{"compound": "CaPdF5", "space_group": "C2/c", "system": "O substituting for F (site 1 of 3), 10% O", "method": "DFT (PBEsol)", "net μ_spin per cell [μ_B]": 1, "highest spin moment of any atom [μ_B]": 0.556}
{"compound": "At1 Ba1 Bi1 Sr1", "space_group": "R3m", "system": "Sr-site K (K_Sr), on 1 of 7 sublattice sites", "method": "r2SCAN meta-GGA", "net μ_spin per cell [μ_B]": 1, "highest spin moment of any atom [μ_B]": 0.156}
{"compound": "ordered GaP0.75Sb0.25", "space_group": "I-42m", "system": "P-site Si (Si_P) (site 2 of 2), on 1 of 12 sublattice sites", "method": "r2SCAN meta-GGA", "remark": "doubtful", "net μ_spin per cell [μ_B]": 0.333, "highest spin moment of any atom [μ_B]": 0.073}
{"compound": "ordered Ga0.8Al0.2P0.6As0.4", "space_group": "Cm", "system": "neutral Al on the As site (Al_As) (next to 2 Al and 2 Ga), 30-atom supercell", "method": "r2SCAN+D3(BJ)-ATM", "remark": "doubtful: the moment doesn't fit the electron count, so bands are partly filled on this k-mesh", "net μ_spin per cell [μ_B]": 0.593, "highest spin moment of any atom [μ_B]": 0.089}
{"compound": "C2 N4 Sr1 Zn1", "space_group": "P2_1/m", "system": "neutral Zn vacancy (V_Zn), 32-atom supercell", "method": "rVV10", "remark": "doubtful: the moment doesn't fit the electron count, so bands are partly filled on this k-mesh", "net μ_spin per cell [μ_B]": 1.544, "highest spin moment of any atom [μ_B]": 0.190}
{"compound": "Cl3 V1", "space_group": "P-31m", "system": "neutral Cu interstitial defect (Cu_i), 24-atom supercell", "method": "MS1", "net μ_spin per cell [μ_B]": 13, "highest spin moment of any atom [μ_B]": 2.026}
{"compound": "Cs3KCl4", "space_group": "Cmmm", "system": "neutral Cs vacancy (site 1 of 2), 32-atom cell", "method": "DFT (PBEsol)", "net μ_spin per cell [μ_B]": 0.962, "highest spin moment of any atom [μ_B]": 0.093}
{"compound": "wolframite-type MgMoO4", "system": "Mg-site P (P_Mg), on 1 of 4 sublattice sites", "method": "DFT (PBEsol)", "remark": "doubtful: the cell isn't fully relaxed", "net μ_spin per cell [μ_B]": 0.873, "highest spin moment of any atom [μ_B]": 0.714}
{"compound": "zinc-blende ZnS", "space_group": "F-43m", "system": "As substituting for Zn, 1 in 27", "method": "HLE16", "net μ_spin per cell [μ_B]": 0.994, "highest spin moment of any atom [μ_B]": 0.477}
{"compound": "S5 Se1 Sn3", "system": "S-site P (P_S) (site 2 of 2) in a sheet, on 1 of 20 sublattice sites", "method": "HISS", "net μ_spin per cell [μ_B]": 1, "highest spin moment of any atom [μ_B]": 0.359}
{"compound": "chalcopyrite CuBSe2", "space_group": "I-42d", "system": "Cu-site Hf (Hf_Cu), on 1 of 8 sublattice sites", "method": "DFT (PBEsol)", "remark": "doubtful: the moment doesn't fit the electron count, so bands are partly filled on this k-mesh", "net μ_spin per cell [μ_B]": 1.19, "highest spin moment of any atom [μ_B]": 0.483}
{"compound": "K2 N2 O5", "space_group": "P1", "system": "O-site F (F_O) (site 2 of 5), on 1 of 20 sublattice sites", "method": "r2SCAN meta-GGA", "net μ_spin per cell [μ_B]": 1, "highest spin moment of any atom [μ_B]": 0.317}
{"compound": "Ba3V2O8", "space_group": "R-3m", "system": "Te substituting for V, 12.5% Te", "method": "HISS", "net μ_spin per cell [μ_B]": 1, "highest spin moment of any atom [μ_B]": 0.203}
{"compound": "M'-GdTaO4", "system": "Ta-site Ge (Ge_Ta), on 1 of 4 sublattice sites", "method": "DFT (PBEsol)", "net μ_spin per cell [μ_B]": 27, "highest spin moment of any atom [μ_B]": 6.867}
{"compound": "Li2 S4 Sn1 Zn1", "space_group": "Pc", "system": "Li-site Pb (Pb_Li) (site 1 of 2), on 1 of 8 sublattice sites", "method": "EV93", "net μ_spin per cell [μ_B]": 0.993, "highest spin moment of any atom [μ_B]": 0.246}
{"compound": "Ag1 Cl2 Li1", "space_group": "I-42d", "system": "neutral Li vacancy (V_Li), 32-atom supercell", "method": "r2SCAN meta-GGA", "net μ_spin per cell [μ_B]": 1, "highest spin moment of any atom [μ_B]": 0.121}
{"compound": "Al5 Ga1 N5 P1", "space_group": "R3", "system": "Al-site Ge (Ge_Al) (site 1 of 3), on 1 of 10 sublattice sites", "method": "DFT-LDA", "remark": "doubtful", "net μ_spin per cell [μ_B]": 0.000, "highest spin moment of any atom [μ_B]": 0.000}
{"compound": "O5 Si1 W1", "space_group": "C2/c", "system": "Si-site Ga (Ga_Si), on 1 of 4 sublattice sites", "method": "r2SCAN meta-GGA", "net μ_spin per cell [μ_B]": 1, "highest spin moment of any atom [μ_B]": 0.088}
{"compound": "LaNiO3", "space_group": "R-3c", "system": "P substituting for Ni, 1 in 8", "method": "HSE03", "net μ_spin per cell [μ_B]": 9, "highest spin moment of any atom [μ_B]": 1.510}
{"compound": "ordered Hg0.25Zn0.75S0.75Te0.25", "space_group": "R3m", "system": "neutral Zn vacancy (V_Zn) (site 2 of 3), 32-atom supercell", "method": "DFT (PBEsol)", "remark": "doubtful", "net μ_spin per cell [μ_B]": 0.208, "highest spin moment of any atom [μ_B]": 0.026}
{"compound": "Al1 F5 H2 K2 O1", "space_group": "Cmcm", "system": "Al-site Ge (Ge_Al), on 1 of 4 sublattice sites", "method": "r2SCAN+rVV10", "remark": "doubtful: it relaxed to a cell whose proportions differ from the given one's by over 8%", "net μ_spin per cell [μ_B]": 1, "highest spin moment of any atom [μ_B]": 0.291}
{"compound": "Ni1 O1", "space_group": "R-3m", "system": "Ni-site Ca (Ca_Ni), on 1 of 14 sublattice sites", "method": "DFT (PBEsol)", "net μ_spin per cell [μ_B]": 2, "highest spin moment of any atom [μ_B]": 1.324}
{"compound": "chalcopyrite CuAlSe2", "system": "Al-site Ni (Ni_Al), on 1 of 10 sublattice sites", "method": "DFT-LDA", "remark": "doubtful: the moment doesn't fit the electron count, so bands are partly filled on this k-mesh", "net μ_spin per cell [μ_B]": 2.638, "highest spin moment of any atom [μ_B]": 1.160}
{"compound": "Ag4 Mn3 Te8", "space_group": "R-3m", "system": "Mn-site Cr (Cr_Mn), on 1 of 6 sublattice sites", "method": "HISS", "net μ_spin per cell [μ_B]": 20.91, "highest spin moment of any atom [μ_B]": 4.460}
{"compound": "Ba2NiOsO6", "space_group": "Fm-3m", "system": "Rb substituting for Ba, 1 in 8", "method": "HSE06 hybrid DFT", "net μ_spin per cell [μ_B]": 15, "highest spin moment of any atom [μ_B]": 1.768}
{"compound": "fct FePt", "system": "Fe-site Ga (Ga_Fe), on 1 of 16 sublattice sites", "method": "r2SCAN+rVV10", "remark": "doubtful", "net μ_spin per cell [μ_B]": 53.71}
{"compound": "Ba1 O6 Os1 Pb1", "space_group": "P312", "system": "neutral Ba interstitial (Ba_i), 27-atom supercell", "method": "PBEsol+SOC", "remark": "doubtful: the moment doesn't fit the electron count, so bands are partly filled on this k-mesh", "net μ_spin per cell [μ_B]": 1.523, "highest spin moment of any atom [μ_B]": 0.318, "maximum absolute m_orb over all atomic sites [μ_B]": 0.077}
{"compound": "Fe6 Mn3 Ni2 Pd1", "space_group": "P4mm", "system": "Ni-site Ge (Ge_Ni) (next to 8 Fe and 4 Mn), on 1 of 8 sublattice sites", "method": "r2SCAN+rVV10", "remark": "doubtful", "net μ_spin per cell [μ_B]": 118.3}
{"compound": "thortveitite-type Sc2Ge2O7", "system": "Ge-site Re (Re_Ge), on 1 of 6 sublattice sites", "method": "rev-vdW-DF2", "net μ_spin per cell [μ_B]": 0.999, "highest spin moment of any atom [μ_B]": 0.778}
{"compound": "ZnTe", "space_group": "F-43m", "system": "Pd substituting for Zn, 1 in 16", "method": "r2SCAN+rVV10", "remark": "doubtful: the moment doesn't fit the electron count, so bands are partly filled on this k-mesh", "net μ_spin per cell [μ_B]": 0.889, "highest spin moment of any atom [μ_B]": 0.329}
{"compound": "ordered HfS1.5Se0.5", "space_group": "P3m1", "system": "S-site As (As_S) (site 1 of 6), doped with 4.17% arsenic", "method": "HSE06+D3(BJ)", "remark": "doubtful", "net μ_spin per cell [μ_B]": 0.000, "highest spin moment of any atom [μ_B]": 0.000}
{"compound": "Cr1 Cs1 I3", "space_group": "Pbcn", "system": "I-site Te (Te_I) (site 1 of 2), on 1 of 24 sublattice sites", "method": "DFT (PBEsol)", "net μ_spin per cell [μ_B]": 31, "highest spin moment of any atom [μ_B]": 3.710}